DFT-r2SCAN predicts that cubic intermetallic ErTaRu2 (space group Fm-3m, cubic) has a G of 85 GPa and a Young's modulus E of 224 GPa. DFT-HSE06 gives NaAlSn5 (space group Cmc21) a calculated band gap Eg of 0.0 eV.